{"compound": "HfTiB4", "space_group": "P6/mmm", "method": "r2SCAN", "ΔHf [eV/atom]": -1.08}
{"compound": "monoclinic Mg2CdBi2", "space_group": "#10", "method": "r²SCAN+rVV10", "ΔHf [eV/atom]": -0.19}
{"compound": "triclinic GdLuY2RuBr5", "space_group": "#1", "method": "r2SCAN", "ΔHf [eV/atom]": -1.57}
{"compound": "orthorhombic Ta2VN5", "space_group": "#62", "method": "r2SCAN", "ΔHf [eV/atom]": -1.08}
{"compound": "Co3Pt2O7", "space_group": "P3", "method": "r2SCAN", "ΔHf [eV/atom]": -0.98}
{"compound": "monoclinic Zr2WSe7", "space_group": "#5", "method": "r²SCAN+rVV10", "ΔHf [eV/atom]": -1.04}
{"compound": "tetragonal TaCrC", "space_group": "#123", "method": "r2SCAN", "ΔHf [eV/atom]": -0.41}
{"compound": "monoclinic ZnSbCl7", "space_group": "#12", "method": "r²SCAN+rVV10", "ΔHf [eV/atom]": -1.08}
{"compound": "KFe4Sb12", "space_group": "Im-3", "method": "r2SCAN", "ΔHf [eV/atom]": -0.03}
{"compound": "MnGeSi2N5", "space_group": "P21/m", "method": "r2SCAN", "ΔHf [eV/atom]": -0.81}
{"compound": "La3FeAl2O9", "space_group": "P-3c1", "method": "r²SCAN+U", "ΔHf [eV/atom]": -3.40}
{"compound": "monoclinic LuNbO3", "space_group": "#4", "method": "r2SCAN", "ΔHf [eV/atom]": -3.29}
{"compound": "rhombohedral GaSbTe", "space_group": "#166", "method": "r²SCAN+rVV10", "ΔHf [eV/atom]": -0.24}
{"compound": "orthorhombic ZrMnFe", "space_group": "#63", "method": "r2SCAN", "ΔHf [eV/atom]": -0.12}
{"compound": "hexagonal BaTi(BO3)2 (barium titanium borate)", "space_group": "#176", "method": "r²SCAN+rVV10", "ΔHf [eV/atom]": -3.09}
{"compound": "orthorhombic KNa2CdBiO", "space_group": "#63", "method": "r²SCAN+rVV10", "ΔHf [eV/atom]": -0.80}